Calculated properties

formula; theory; remark; segregation energy from its most stable site in bulk Mo (negative if bound) [eV]
intergranular diffusion of hydrogen along the Σ5(310)[001] symmetrical tilt boundary of bcc molybdenum; GGA-PBEsol; the same calculation in r2SCAN missed its lab check; -0.85